Computed values

Within r²SCAN, the (001) surface of MnPdZn (space group P4/mmm) is found to have a surface energy of 1.40 J/m².
Within r²SCAN, ZrTa2Zn (space group P4/nmm) (no spin) is found to have a volume of 18.4 Å³ per atom.